| Formula | Space group | Functional | Electrons per atom (filled shells, Hf 5d) | Band centre from the Fermi level (filled shells, Hf 5d) [eV] | Electrons per atom (filled shells, Zn 3d) | Band centre from the Fermi level (filled shells, Zn 3d) [eV] | Electrons per atom (filled shells, In 5s) | Band centre from the Fermi level (filled shells, In 5s) [eV] |
|---|---|---|---|---|---|---|---|---|
| hexagonal hafnium zinc indium carbide Hf4ZnInC2 | P-6m2, no. 187 | r2SCAN meta-GGA | 3.0 | -2.60 | 9.9 | -6.80 | 1.1 | -5.43 |